Simulation summary

| crystal | case | theory | remark | result |
|---|---|---|---|---|
| Pt(acac)(ads) + O(ads) → Pt(ads) + CH₃C(O)₂CHC(CH₃)O(ads) on Pt(111) | acac: acetylacetonate | RPBE//rev-vdW-DF2 | this method puts whole depositions too far uphill | reaction energy for separately adsorbed reactants and products 1.48 eV |
| amorphous-phase Hf₂Si₂O₅N₂ | reaction Hf-N + HCl → Hf-Cl + H-N of one molecule with one Hf-N bond, mean over 3 typical bonds | PBE0-D3(BJ) on r²SCAN+rVV10 geometries | the same calculation in r2SCAN+rVV10 missed its lab check on reaction energies; a learned potential made the glass; the search is unsure in glasses with a metal; many such bonds gave no path; at some sites the attacked bond doesn't fully break; at some sites it includes a lasting rearrangement of the glass | ΔrE relative to the infinitely separated molecule and glass, negative if exoergic 0.45 eV |